At the r2SCAN+rVV10 level, a full inhibitor layer of butanethiol (bound by BuSH → C4H9S* + ½ H2) on Ru(0001), with a quarter layer of O in hcp hollows (2×2) (1.76 nm² cell, 5.7 molecules per nm²) shows a maximum pinhole diameter after loss of the most weakly bound molecule of 1.4 Å, a surface coverage θ from the molecules' van der Waals radii of 0.98, a maximum opening diameter of 0.7 Å and a mean molecular height above the surface, measured to the topmost atom of 6.7 Å.